- (111) surface of copper, initially bare, with 1.5 sulfur atoms added per square nanometer, recoil ejection of S from the surface, kick along the outward normal to the S atom, which has 3 S-Cu bonds to the surface and is outermost, 0.66 nm² cell at 0 K: r2SCAN meta-GGA (remark: this method missed its lab check on differences between elements' cohesive energies) frozen-atom removal energy (to take neutral S far away with every atom frozen) 4.59 eV
- Si(110), with one H on each top Si atom, then modified (added HF: 3.2 per nm²), recoil ejection of SiF3 from the surface, kick along the outward normal to the group SiF3 as a whole, which has 1 Si-Si bond to the surface and whose Si lies 0.97 Å below the highest atom, 1.25 nm² cell at 0 K: r2SCAN+rVV10 on r2SCAN geometries (remark: the same calculation in r2SCAN missed its lab check on differences between elements' cohesive energies) frozen-atom removal energy (to take neutral SiF3 far away with every atom frozen) 3.44 eV
- amorphous SiO2 with 2.1 OSiMe3 and 2.1 OH per nm², recoil ejection of OH from the surface, kick along the outward normal to the group OH as a whole, which has 1 O-Si bond to the surface and whose O lies 4.09 Å below the highest atom, 1.45 nm² cell at 0 K: HSE06 on r2SCAN geometries (remark: not checked against measurements; a learned potential made the glass) frozen-atom removal energy (to take neutral OH far away with every atom frozen) 6.01 eV
- initially bare amorphous HfO2, then modified (added HF: 2.5 per nm²), recoil ejection of OH from the surface, kick along the outward normal to the group OH as a whole, which has 3 O-Hf bonds to the surface and whose O lies 1.76 Å below the highest atom, 1.19 nm² cell at 0 K: r2SCAN meta-GGA (remark: not checked against measurements; a learned potential made the glass) frozen-atom removal energy (to take neutral OH far away with every atom frozen) 6.33 eV